## perovskite (SrTiO3)_8 cell with 1 O missing and Zn occupying 1 of the Ti positions, lowest arrangement found, stress-free, space group P1
r²SCAN+rVV10 results
remark: not checked against measurements; its symmetry isn't settled
VBM O fraction: 0.73
VBM Zn fraction: 0.22
VBM Ti fraction: 0.05
Ti contribution to the conduction band minimum: 0.95

## MeSH adsorbed on bare Rh(111), coverage 1.01 per nm², reacted: split into CH3S (on Rh) and H (on Rh), 1 S-H bond opened
vdW-DF2 results
remark: the same calculation in r2SCAN+rVV10 missed its lab check; other products may be lower
reactive chemisorption energy, gas-phase reference (negative = exothermic): -1.50 eV

## Al(CH3)I2* on Al/Sc-terminated Al3Sc(111)
rev-vdW-DF2 results
nearest-neighbour distance from adsorbate Al to surface Al: 2.65 Å
minimum adsorbate–surface Al–Sc distance: 3.11 Å
minimum adsorbate–surface I–Sc distance: 3.01 Å
minimum adsorbate–surface I–Al distance: 3.20 Å
r(Al–C) within the adsorbate: 1.97 Å
r(C–H) within the adsorbate: 1.10 Å

## amorphous InGaZnO4, Ga atom (with a share of the trapped electrons; neighbours O at 1.85, 1.86 and 1.93 Å; nearest metal Zn at 2.50 Å; 2.21 Å from the defect) at interstitial H (charge -1; as a hydroxyl; nearest metals Ga at 2.2 Å, Zn at 2.3 Å, Ga at 2.7 Å, Ga at 2.7 Å and In at 3.0 Å)
r²SCAN ΔSCF results
remark: not checked against measurements; a learned potential made the glass; metals trap two of the electrons, and in HSE06 such forms are almost never as stable as charge +1; without the cell's charged background, about 0.2 eV higher per unit of positive charge
Ga 2p core-level binding energy shift relative to the Ga average in the defect-free film: -0.35 eV

## WCl6/hydroxylated anatase TiO2(001), terminal OH density 4.7 nm⁻², coverage 0.78 per nm², intact
ωB97M-V//r²SCAN+rVV10 results
remark: not checked against measurements; the real surface's reconstruction is left out
Ead (negative values indicate attraction to the surface): -0.61 eV

## wurtzite GaN with 25% Mg and 12.5% Nb on the cation sublattice, stress-free, one quasi-random Ga30Mg12Nb6N48 cell, single domain
r²SCAN+rVV10 results
remark: not checked against measurements
e33: 1.28 C/m²
e31: -0.42 C/m²
e15: -0.25 C/m²
e31,f: -0.92 C/m²

## 4H-SiC(0001) that is otherwise covered with H, reaction SiH3* → SiH2* + H* (decomposition of an adsorbed fragment; the group's H moves to a surface Si atom that is two bonds from its site) at two neighbouring top atoms (Si-SiH3 and bare Si), 0.98 nm² cell
HSE06-D3(BJ)//r²SCAN+rVV10 with a ωB97M-V cluster correction results
remark: not checked against measurements
reaction energy (ΔE_rxn): -0.24 eV

## W(110) (clean surface), reaction Ru(PhEt)(Et-chd) → Ru(PhEt)* + Et-chd* (Ru(PhEt)(Et-chd) = (1-ethyl-1,4-cyclohexadiene)(ethylbenzene)ruthenium), 1.13 nm² cell
RPBE//r²SCAN+rVV10 results
remark: r2SCAN+rVV10 missed its lab check on barriers; crowded by its periodic images; from a constrained structure, not a true saddle; the adsorbed molecule has a nearly broken bond
ETS − EIS, with the adsorbed state as initial state (IS): 0.38 eV

## isolated Rb⁰–Ta⁰ atom pair, lowest electronic state found, head-on collision, by centre-of-mass energy
scalar-relativistic MP2 results
remark: not checked against measurements; lacks spin-orbit coupling, which matters here; less sure, as one determinant describes the pair poorly
distance of closest approach at 1 eV: 2.384 Å
distance of closest approach at 3 eV: 2.095 Å

## amorphous Ga2O3, one He atom, at one cell's bottleneck, in a ring of 5 Ga and 5 O atoms, centred 1.52 Å from the nearest atom of the undisturbed glass, closest contact He to O 1.98 Å
rev-vdW-DF2 on r²SCAN+rVV10 geometries results
remark: not checked against measurements; a learned potential made the glass
permeation activation energy EP (maximum along the most favorable pathway through the glass, measured from the free gas): 1.91 eV
diffusion barrier (highest point on the lowest-barrier path through the glass, relative to the lowest-energy site): 1.75 eV

## Co (No. 194), freestanding [2-1-10]-oriented nanowire, 0.46 nm in diameter,, 4 atoms per repeat
RPBE on rescaled PBEsol geometries results
largest atomic moment, m_max: 1.87 μ_B
min. on-site moment μ_min (negative if antiparallel to μ_max): 1.85 μ_B
sum of local magnetic moments per 4-atom cell: 7.44 μ_B

## Mo (Im-3m), free-standing 1.04 nm diameter [110] nanowire, 24 atoms per repeat
PBEsol on rescaled r²SCAN geometries results
g(EF), electronic density of states per atom at the Fermi level: 0.843 states/(eV atom)

## splitting of Al(C2H5)3* into Al(C2H5)2* and C2H5* on the aluminum-terminated (001) face of theta-CuAl2 after preadsorption of 8.2 chlorine atoms per square nanometer, 1.46 nm² cell
harmonic transition-state theory on rev-vdW-DF2 results
remark: this method missed its lab check on clean surfaces' barriers; the surface itself rearranges; may be too fast, as any rise to the separated fragments isn't counted
log10 of the rate constant of the forward reaction in s⁻¹ at 200 °C: 6.1
log10 of the rate constant of the forward reaction in s⁻¹ at 300 °C: 7.0
log10 of the rate constant of the forward reaction in s⁻¹ at 400 °C: 7.7

## rutile TiO2, (111) film clamped to the lattice of RuO2, space group C2/m
r²SCAN+rVV10 results
remark: not checked against measurements
calculated band-gap energy: 2.26 eV

## amorphous In-Ga-Zn-O (In:Ga:Zn = 4:2:3), O atom (bonded to 1 In and 3 Zn; 3.15 Å from the defect) at interstitial H (charge +1; as a hydroxyl; nearest metals Ga at 2.3 Å, Zn at 2.4 Å, Ga at 2.8 Å, In at 3.1 Å and Zn at 3.2 Å)
r²SCAN results
remark: not checked against measurements; a learned potential made the glass; without the cell's charged background, about 0.2 eV higher per unit of positive charge; with the core hole its sign may differ
initial-state chemical shift of the O 1s binding energy from its mean in the defect-free film: -0.11 eV
defect-induced initial-state shift in the O 1s binding energy of the same atom: -0.07 eV

## baddeleyite-type HfO2, Sc atom occupying a Hf lattice site, charge -1
r²SCAN results
remark: such values missed their lab check, which had only other elements; the frozen core may make Hf's shifts 10 to 20% too large
Hf 4f EB(defective) − EB(pristine) in the initial-state picture for an atom 3.3 Å from the defect centre: -0.28 eV
Hf 4f BE(defective) − BE(pristine), initial state only, 4-atom mean for the lower-valued of 2 kinds of site at 3.4 Å from the defect centre: -0.26 eV
initial-state Hf 4f core-level shift (CLS, binding-energy scale) from pristine bulk for one atom in the shell 3.4 Å from the defect center, higher in value of the shell's 2 site classes: -0.22 eV
Hf 4f EB(defective) − EB(pristine) in the initial-state picture for an atom 3.6 Å from the defect centre: -0.24 eV

## gas-phase formation of Rh(SiHCl2)(CO)2 and HCl from RhCl(CO)2 and SiH2Cl2 by silylation
CCSD(T)//ωB97X-D3(BJ) results
remark: not checked against measurements
298 K reaction enthalpy: 6.7 kJ mol⁻¹

## Si(111) with a monolayer of H (one on each outermost Si atom), etch step (*Si)GeH2Cl → *SiH + GeHCl(g) (GeHCl leaving), 1.15 nm² cell
HSE06-D3(BJ)//r²SCAN+rVV10 with a ωB97M-V cluster correction results
remark: r2SCAN+rVV10 missed its lab check on desorption
reaction energy ΔE with the products at infinite separation: 1.57 eV

## silanol-terminated SiO2(101) in the α-cristobalite structure, αOH = 4.9 OH/nm² (single silanols only), reaction O-SiCl3* + NH3 → O-SiCl2(NH2)* + HCl (co-reactant's ligand exchange; following O-H* + SiCl4 → O-SiCl3* + HCl; the grafted Si is bonded to one O of the surface), 1.63 nm² cell
transition-state theory on r²SCAN+rVV10 results
remark: this method missed its lab check on barriers; the products lie above the transition state
log10 of the rate in s⁻¹ per unoccupied site for gas-phase reactant at 1 Torr crossing the barrier at 100 °C: 3.9
log10 of the rate in s⁻¹ per unoccupied site for gas-phase reactant at 1 Torr crossing the barrier at 200 °C: 3.7
log10 of the rate in s⁻¹ per unoccupied site for gas-phase reactant at 1 Torr crossing the barrier at 300 °C: 3.6
log10 of the rate in s⁻¹ per unoccupied site for gas-phase reactant at 1 Torr crossing the barrier at 400 °C: 3.6
log10 of the rate constant in s⁻¹ from the adsorbed state at 100 °C: 5.2
log10 of the rate constant in s⁻¹ from the adsorbed state at 200 °C: 6.9

## gaseous benzaldehyde, C atom (bonded to 3 C), isolated molecule
r²SCAN ΔSCF on r²SCAN+rVV10 geometries results
C 1s BE (vs. E_vac, one-point calibration to experiment): 290.78 eV
EB(C 1s) − EB(C 1s of C bonded to 4 H in gas-phase CH4): -0.06 eV
initial-state contribution to the C 1s core-level shift relative to C bonded to 4 H in gas-phase CH4: 1.30 eV
final-state effect on the C 1s core-electron binding energy shift from C bonded to 4 H in gaseous CH4: -1.36 eV

## Ti(CH3CH(CH2)CH3)Br3 adsorbed on Al-terminated Al3Ti(110)
r²SCAN+rVV10//rev-vdW-DF2 results
remark: the same calculation in rev-vdW-DF2 missed its lab check
formation energy relative to Ti(s), HBr(g), CH4(g) and H2(g): -3.38 eV

## the (21-33) twin boundary in hcp Ru
r²SCAN results
remark: not checked against measurements
work of separation per unit area: 4.87 J m-2

## rs-Al0.75Sc0.25N doped with 4.17 cation% Be and 4.17 anion% O, stress-free, one quasi-random Al34Sc12Be2N46O2 cell
HSE06 on r²SCAN+rVV10 geometries results
remark: this method missed its lab check
calculated band-gap energy (counting any defect levels): 3.13 eV

## isolated Na⁰–Ru⁰ atom pair, lowest electronic state found, spin-unrestricted
scalar-relativistic r²SCAN results
⟨S^2⟩ at 0.5 Å separation: 0.84
⟨S^2⟩ at 0.6 Å separation: 0.84
⟨S^2⟩ at 0.7 Å separation: 3.82
⟨S^2⟩ at 0.8 Å separation: 1.59
⟨S^2⟩ at 0.9 Å separation: 0.90
⟨S^2⟩ at 1 Å separation: 0.76